crystal  space group  case  theory  remark  result
LuIn2  P6/mmm  -  r2SCAN+SOC  -  average DOS within approximately ±0.2 eV of the Fermi level 0.378 states/eV per atom; average electron speed at the Fermi level 6.484 10⁵ m/s
FeCo4Pt  P6/mmm  +4.5% shear strain between [0001] and [11-20]  DFT (PBEsol)  -  average DOS within approximately ±0.2 eV of the Fermi level 0.800 states/eV per atom; near-EF spin polarization -64.86 %; maximum site-projected spin moment 2.677 μ_B; elastic strain energy 3.883 meV per atom; shearing stress (τ) 2.421 GPa
SrSiS3  Pm-3m  -  SCAN  -  average DOS within approximately ±0.2 eV of the Fermi level 0.379 states/eV per atom
SnHfMoSe6  P3m1  -  optB88-vdW  -  average DOS within approximately ±0.2 eV of the Fermi level 0.257 states/eV per atom
K3MoTe4  I-43m  -  LAK  -  average DOS within approximately ±0.2 eV of the Fermi level 0.426 states/eV per atom; near-EF spin polarization 100 %; maximum site-projected spin moment 1.142 μ_B
V6Pb2O  P-3m1  -  DFT (PBEsol)  -  average DOS within approximately ±0.2 eV of the Fermi level 0.664 states/eV per atom
PdRuF6  P312  -  DFT (r2SCAN)  -  average DOS within approximately ±0.2 eV of the Fermi level 0.515 states/eV per atom; maximum site-projected spin moment 1.434 μ_B
Hf8Zn  I4/mmm  at 2 GPa  DFT (r2SCAN)  -  average DOS within approximately ±0.2 eV of the Fermi level 0.867 states/eV per atom
TaTi2Se6  C2/m  biaxial ε∥ = -1.2%, (001) plane  r2SCAN+SOC  -  average DOS within approximately ±0.2 eV of the Fermi level 0.402 states/eV per atom
La3PdNi2  P4/mmm  -  r2SCAN+rVV10  -  average DOS within approximately ±0.2 eV of the Fermi level 0.807 states/eV per atom
Hf2VRu  P4/mmm  -  TM  not the ground state  average DOS within approximately ±0.2 eV of the Fermi level 0.986 states/eV per atom; average electron speed at the Fermi level 2.696 10⁵ m/s; near-EF spin polarization -25.58 %; maximum site-projected spin moment 1.593 μ_B
In2CoSn  F-43m  -  DFT (PBEsol)  -  average DOS within approximately ±0.2 eV of the Fermi level 0.991 states/eV per atom; average electron speed at the Fermi level 4.001 10⁵ m/s
TiNb2S2Se4  P3m1  -  rMS-RPBEl  -  average DOS within approximately ±0.2 eV of the Fermi level 0.730 states/eV per atom
Y4Pb5Ge  C2/m  -  DFT (PBEsol)  -  average DOS within approximately ±0.2 eV of the Fermi level 0.505 states/eV per atom
SrAuSi2  Cmcm  on the lattice of SrPdSi2  hybrid DFT (HSE06)  -  average DOS within approximately ±0.2 eV of the Fermi level 0.296 states/eV per atom
AmO2  I41/amd  -  AM05+U  doubtful  average DOS within approximately ±0.2 eV of the Fermi level 0.133 states/eV per atom; near-EF spin polarization 100 %